At the r2SCAN level, Ru3Os2ZnSi4 (space group P4/mmm) shows a volume of 12.7 Å³/atom. At the r2SCAN level, orthorhombic Y16RhSi31 (space group Fmm2) shows a volume of 19.1 Å³/atom. According to r2SCAN, triclinic Li3Mn4Fe2O12 (space group P-1) has a volume of 10.0 Å³/atom. According to r2SCAN, trigonal Ca3Cu2Pb2As4 (space group P-3m1) has a volume of 24.4 Å³/atom. At the HSE06 level, HfNbN3 (space group Pnma) shows a volume of 10.5 Å³/atom. According to r2SCAN, monoclinic Sr2CaUO6 (space group P21/c) has a volume of 15.2 Å³/atom. At the r2SCAN level, monoclinic Sr2MgWO6 (space group C2/m) shows a volume of 12.3 Å³/atom. At the r2SCAN+rVV10 level, rhombohedral KLiBi2S4 (space group R-3m) shows a volume of 23.9 Å³/atom. At the r2SCAN level, orthorhombic CaVO3 shows a volume of 10.7 Å³/atom. According to r2SCAN, cubic Zr4Co7Ge6 (space group Im-3m) has a volume of 14.2 Å³/atom. According to r2SCAN, hexagonal LuFe2 (space group P63/mmc) has a volume of 15.8 Å³/atom. At the PBEsol level, Heusler YPd2In shows a volume of 18.7 Å³/atom. According to r2SCAN+rVV10, monoclinic CePt2In2 (space group P21/m) has a volume of 20.8 Å³/atom. At the r2SCAN level, Fe2TaGa (space group Fm-3m) shows a volume of 13.3 Å³/atom. According to r2SCAN, tetragonal TcAlGe (space group I4/mmm) has a volume of 16.1 Å³/atom. At the r2SCAN level, monoclinic CuAlSeS (space group Cc) shows a volume of 19.9 Å³/atom.